crystal & symmetry & system & theory & remark & result \\
\hline
ZnIn22SnO32 & P-42m & gap: HSE06 & Meep, on r2SCAN+rVV10 & - & mask's difference in best focus between two pitches 16.2 nm; contrast of the mask's dense lines 99.9 % \\
Ta2Os3IrZn2 & Pn-3m & gap: HSE06 & Meep, on r2SCAN & - & mask's difference in best focus between two pitches 9.6 nm; contrast of the mask's dense lines 91.9 % \\
TiTaB2 & Amm2 & gap: HSE06 & an index that was given by hand & with an index that was given by hand & mask's difference in best focus between two pitches 5.4 nm; thickness for an optical density of 3 at 193 nm 48 nm; contrast of the mask's dense lines 97.4 %; film's refractive index n at 193 nm 2.50; film's extinction coefficient k at 193 nm 2.13 \\
Ni3P & P-3c1 & gap: HSE06 & Meep, on r2SCAN & - & mask's difference in best focus between two pitches 6.3 nm; contrast of the mask's dense lines 99.1 % \\
Hg3In6P5S4 & I-4m2 & gap: HSE06 & Meep, on PBEsol & - & mask's difference in best focus between two pitches 9.0 nm; contrast of the mask's dense lines 94.0 % \\
Y3Zn2Al2Ge4As & R3m & gap: HSE06 & Meep, on r2SCAN & - & mask's difference in best focus between two pitches 13.1 nm; contrast of the mask's dense lines 91.6 % \\
TiZn2Sn & P4/mmm & gap: HSE06 & an index that was given by hand & with an index that was given by hand & mask's difference in best focus between two pitches 6.6 nm; thickness for an optical density of 3 at 193 nm 48 nm; contrast of the mask's dense lines 94.3 %; film's refractive index n at 193 nm 1.80; film's extinction coefficient k at 193 nm 2.20 \\
Co4PtGa5 & R-3m & gap: HSE06 & Meep, on r2SCAN & - & mask's difference in best focus between two pitches 5.2 nm; contrast of the mask's dense lines 95.3 % \\
NiO2 & C2/m & gap: HSE06 & Meep, on r2SCAN with the gap of HSE06 & - & mask's difference in best focus between two pitches 10.3 nm; contrast of the mask's dense lines 93.4 % \\
Li4CuAgSb2 & P-4m2 & gap: HSE06 & Meep, on r2SCAN+rVV10 with the gap of HSE06 & - & mask's difference in best focus between two pitches 14.1 nm; contrast of the mask's dense lines 92.3 % \\
Sc4Hf2Tc3Al3 & P-3m1 & gap: HSE06 & Meep, on r2SCAN & - & mask's difference in best focus between two pitches 11.4 nm; contrast of the mask's dense lines 92.1 % \\